Calculated properties

fluorinated monoclinic HfO2(-111), with 18.3 F per nm², Si atom (bonded to 3 H and N; Si-N 1.70 Å) of intact adsorbed trisilylamine, coverage 0.76 per nm²; r2SCAN ΔSCF on r2SCAN+rVV10 geometries (remark: not checked against measurements; the surface is metastable, as it has a lower form; a bond of the surface opens); shift in Si 2p3/2 binding energy from that of Si bonded to 3 H and N in SiH3(NSi2H6) vapor 0.07 eV; ΔE_i of the Si 2p3/2 level w.r.t. Si bonded to 3 H and N in gaseous SiH3(NSi2H6) 1.24 eV; final-state relaxation contribution to the Si 2p3/2 BE shift with respect to the Si atom bonded to 3 H and N in the gas-phase SiH3(NSi2H6) molecule -1.17 eV
non-crystalline In–Ga–Zn oxide with [In]:[Ga]:[Zn] = 2:1:1, O atom (bonded to 2 In and 1 Ga; 3.85 Å from the defect) at an O vacancy holding one H (charge -1; as H on metal; the missing O was bonded to 1 In, 1 Ga and 1 Zn; nearest metals Zn at 1.5 Å, Ga at 1.8 Å, In at 2.0 Å, Ga at 2.7 Å and Zn at 3.5 Å); DFT (r2SCAN) (remark: such values missed their lab check; a learned potential made the glass; the structure isn't a minimum in HSE06; it may ionize in a larger cell; metals trap two of the electrons, and in HSE06 such forms are almost never as stable as charge +1); oxygen-17 quadrupolar coupling C_Q -5.04 MHz; EFG asymmetry parameter η 0.89
alpha-Al2O3, Na_{Al}, net spin 2 μB at charge +2 and 3 μB at charge +1, in a metastable form at charge +1; DD-r2SCAN (remark: the spin is unsure; a lower electronic state was found; such values missed their lab check); vertical optical emission energy, conduction band to defect, charge +2 before capture 3.62 eV; E_opt (vertical), hole photoionization to the valence band from charge +2 6.53 eV
non-crystalline In–Ga–Zn oxide with [In]:[Ga]:[Zn] = 2:1:2, O atom (bonded to 1 In and 2 Ga; 3.09 Å from the defect) at an O vacancy (charge +2; the missing O was bonded to 2 In, 1 Ga and 1 Zn; nearest metals Zn at 2.0 Å, Ga at 2.5 Å, In at 2.6 Å, In at 2.7 Å and Ga at 2.8 Å); DFT (r2SCAN) (remark: such values missed their lab check; a learned potential made the glass); oxygen-17 quadrupolar coupling C_Q 6.21 MHz; EFG asymmetry parameter η 0.31